Within RPBE on r2SCAN geometries, Ta impurity in cubic purple plague (Fm-3m) (chemical potentials bounded by the elemental phases or spontaneous vacancy formation, competing compounds not considered) (remark: the same calculation in r2SCAN missed its lab check) is found to have an equilibrium activation energy of diffusion by Al vacancies, from its most stable site (Au-rich) of 1.89 eV and an equilibrium activation energy of diffusion by Al vacancies, from its most stable site (Al-rich) of 2.52 eV. Within PBEsol on HSE06 geometries, Ag on Zn's site next to N on O's site in wurtzite ZnO (P63mc) (charge +2, spin 1, about Cs symmetry, nucleus: O with 4 Zn at 1.91 to 2.06 Å, 4.68 Å from the atom with the most spin) is found to have an isotropic ¹⁷O hyperfine coupling a of 2.61 MHz, an axial ¹⁷O hyperfine coupling b (A∥ = a + 2b) of 0.73 MHz and a net spin on the atom (in its Voronoi cell) of -0.007 electrons. Within r2SCAN+rVV10, an N atom (in C6H18N3Si; bonded to 2 C and Si) of reacted SiH(NMe2)3 (split into C6H18N3Si (on Ta) and H (on Ta)) on uncovered (110) face of tantalum (adsorbed at an areal density of 0.81/nm²) (remark: other products may be lower) is found to have a bond length N-C of 1.45 Å, a bond length N-Si of 1.73 Å and a height above the adsorbate-free surface's top heavy atom of 3.8 Å. One impact of a neutral 15 eV Ar atom on bare amorphous Al2O3 (incident along the normal, on a line that passes 0.79 Å from O 0.6 Å below the top and 0.88 Å from Al 1.2 Å below the top, slab at 0 K) was studied in DFT-r2SCAN (remark: not checked against measurements; one trajectory, not a mean; a learned potential made the glass), where its lasting energy change (of the relaxed slab and whatever left it, at rest, over the untouched slab and the free projectile) equals 1.44 eV.